First-principles data

r2SCAN+rVV10 gives an As dopant on a N site (site 2 of 2) in Nb6CN2 (P312) (1 in 6) (remark: doubtful: it includes the strain energy of another functional's geometry) a substitution energy of 4.52 eV.
r²SCAN gives a Ga dopant on a Sn site in Cu10Sn3 (P63/m) (1 in 6) (remark: doubtful) a density of states within about 0.4 eV of the Fermi level of 0.214 states/eV per atom.
HSE predicts that the (11-20) face of Co3PdNi2 (P3m1) (6.3 Å film) (remark: doubtful: it includes the strain energy of another functional's geometry) has a surface energy of 1.21 J/m².
B1WC gives a neutral O interstitial in SnGe2Si13 (P-42m) (32-atom cell) a theoretical widest gap near the Fermi level of 1.113 eV and a theoretical gap between filled and empty levels of 1.113 eV.